Computed values

Q: What does r²SCAN give for K3IrH6 (potassium iridium hydride) (Fm-3m)?
A: The electrons per atom (filled shells, K 3p) is 6.0, the band centre from the valence band top (filled shells, K 3p) is -13.25 eV, the electrons per atom (filled shells, Ir 5d) is 8.1, the band centre from the valence band top (filled shells, Ir 5d) is -0.96 eV, the electrons per atom (filled shells, H 1s) is 1.3 and the band centre from the valence band top (filled shells, H 1s) is -2.28 eV.

Q: What does r²SCAN give for Pd5CuBi2 (Pmma)?
A: The reflectance (450 nm) is 53 %, the reflectance (550 nm) is 57 %, the reflectance (633 nm) is 58 % and the reflectance (650 nm) is 59 %.

Q: What does r²SCAN give for Ca3(AsO4)2 (C2/m)?
A: The mean Bader basin volume (Ca) is 12.0 Å³, the mean Bader basin volume (As) is 7.6 Å³ and the mean Bader basin volume (O) is 15.6 Å³.

Task: estimate the r2SCAN shifted to the HSE06 gap result for Pb3Bi2O8 (lead bismuth oxide) (C2/m).
Answer: refractive index at long wavelengths 2.33, electronic permittivity 5.43, refractive index at 589 nm 2.51, birefringence at long wavelengths 0.091, birefringence at 589 nm 0.255 and onset of direct absorption at 1 per μm 2.47 eV

Q: What does r2SCAN+rVV10 give for TlPb2NpCl8 (thallium lead neptunium chloride) (Pmmm)?
A: The volume is 28.5 Å³ per atom.

Task: estimate the r2SCAN+rVV10 result for the 237Np Mössbauer parameters of FrNpSe2 (francium neptunium selenide) (P6_3/mmc).
Answer: isomer shift against NpAl2 (Np) 24 mm/s

Task: estimate the r2SCAN+rVV10 result for Ba3BiP (barium bismuth phosphide) (P2_1/c).
Answer: mean electron effective mass 0.41 electron masses

Q: What does r²SCAN give for PdCrTeO6 (P4_2nm)?
A: The nearest neighbours (Te–O) is 1.94 Å, the nearest neighbours (Cr–O) is 1.97 Å and the nearest neighbours (Pd–O) is 2.05 Å.

Q: What does HSE give for YbNiGe (ytterbium nickel germanide) (Pnma)?
A: The computed band gap is 0.00 eV.

Q: What does r²SCAN give for Fe3Co (Cmmm)?
A: The field gradient Vzz (Co) is -3.21 ×10²¹ V/m², the field gradient's asymmetry (Co) is 0.11, the quadrupole coupling size (Co) is 32.6 MHz and the highest NQR line (Co) is 6.98 MHz.

Task: estimate the HSE result for CsRbK2V2O7 (C2/m).
Answer: computed least direct gap 5.07 eV and computed band gap with spin-orbit coupling 5.06 eV

Task: estimate the r²SCAN result for GdAgSi (gadolinium silver silicide) (P-62m).
Answer: field gradient Vzz (Gd) 7.83 ×10²¹ V/m², field gradient's asymmetry (Gd) 0.43, quadrupole coupling size (Gd) 240 MHz, highest NQR line (Gd) 124 MHz, field gradient Vzz (Ag) -1.67 ×10²¹ V/m² and field gradient's asymmetry (Ag) 0.21

Q: What does r2SCAN+rVV10 give for Tl3Pu3HfS8 (thallium plutonium hafnium sulfide) (R-3m)?
A: The formation energy is -1.57 eV per atom.

Q: What does HSE give for K2Al2Sb3 (potassium aluminum antimonide) (P2_1/c)?
A: The computed band gap is 1.44 eV.

Q: What does r²SCAN give for intermetallic La6RuIr2 (P2_1/c)?
A: The electrons per atom (filled shells, La 5d) is 2.1, the band centre from the Fermi level (filled shells, La 5d) is -1.92 eV, the electrons per atom (filled shells, La 4f) is 0.2, the band centre from the Fermi level (filled shells, La 4f) is -1.98 eV, the electrons per atom (filled shells, Ru 4d) is 7.4 and the band centre from the Fermi level (filled shells, Ru 4d) is -2.14 eV.

Task: estimate the r²SCAN result for HfTi2Ni2Pd2As4 (Pm).
Answer: volume 16.0 Å³ per atom